First-principles data

Task: estimate the r2SCAN meta-GGA result for BiCu$_{3}$S$_{4}$ in Pmn2$_{1}$.
Answer: ΔH$_{f}$ -0.3 eV/atom

Q: What does GGA-PBEsol give for SrGa$_{4}$ThN$_{6}$ in Cm?
A: The mean atomic volume is 14 Å³ per atom.

Task: estimate the strained cells' stresses (r²SCAN) result for Cu3TaTe4 in P-43m (temperature: 600, bands: hse06, carriers: electrons, doping: 19).
Answer: longitudinal modulus C$_{L}$ as entered in AMSET 65 GPa

Task: estimate the r2SCAN meta-GGA result for LaZrN$_{2}$ in Fd$\bar{3}$m.
Answer: difference in reflectivity between polarization directions at a wavelength of 633 nm 0 points, mean imaginary relative permittivity ε″ due to interband transitions in the 800–2500 nm range 12.7, mean absorption cross section per unit volume of a small sphere in water at wavelengths from 700 to 1350 nm 16.4 μm² per μm³ and mean absorption cross section per unit volume of a small sphere in water at wavelengths from 400 to 700 nm 23.7 μm² per μm³